Calculated properties

## Cs2BiReO6 (P3m1, trigonal)
hybrid DFT (HSE06) results
calculated band gap E_g: 3.96 eV

## LuSF (Pnma, orthorhombic)
DFT (r2SCAN) results
calculated band gap E_g: 3.14 eV

## KNa2BN2 (I4/mmm, tetragonal)
DD-RSH-CAM results
calculated band gap E_g: 4.58 eV

## P2SBr2 (P2/c, monoclinic)
r2SCAN+D4 results
calculated band gap E_g: 1.76 eV

## Ra7BaPt (Immm, orthorhombic)
DFT (r2SCAN) results
calculated band gap E_g: 0.00 eV

## tetragonal barium dioxide (I4/mmm, tetragonal)
DD-r2SCANH with spin-orbit coupling results
calculated band gap E_g: 5.27 eV

## CoRh2H8 (P4/mmm, tetragonal)
DFT (r2SCAN) results
calculated band gap E_g: 0.00 eV

## Ca3Y5As4 (P-3m1, trigonal), no spin
DFT (r2SCAN) results
calculated band gap E_g: 0.00 eV

## rhombohedral potassium iodate (R3m, rhombohedral)
hybrid DFT (HSE06) results
calculated band gap E_g: 3.95 eV
experiment: KIO3 (P1): optical gap = 4.02 eV (single crystal, 298 K, optical absorption edge)

## AgHgGaTe3 (Cc, monoclinic)
HSE06+D3 results
calculated band gap E_g: 0.75 eV

## Mg5Sb2Te2 (P-3m1)
rev-vdW-DF2 results
calculated band gap E_g: 0.47 eV

## LiSrBi (F-43m, cubic)
hybrid DFT (HSE06) results
calculated band gap E_g: 1.73 eV

## TlOCl (thallium(III) oxychloride) (R-3m, rhombohedral)
an optimally tuned hybrid with spin-orbit coupling results
calculated band gap E_g: 2.52 eV

## BaSn(BO3)2 (R-3, rhombohedral)
hybrid DFT (HSE06) results
calculated band gap E_g: 5.81 eV

## CsInO2 (I-42d, tetragonal)
hybrid DFT (HSE06) results
calculated band gap E_g: 3.41 eV

## Sr3CaH4Br4 (P4mm, tetragonal)
HSE06+D3 results
calculated band gap E_g: 4.69 eV